Simulation summary

At the PBEsol level, a two-dimensional crystal of TiSSe shows a DOS near E_F (about ±0.2 eV) of 0.246 states/eV per atom.